First-principles data

Calculations on tetragonal NiPtCu8 [P4/m] (+0.8% isotropic strain within the (001) plane) with DFT-PBEsol (remark: without LO-TO splitting) yield a highest zone-center phonon of 256 cm-1.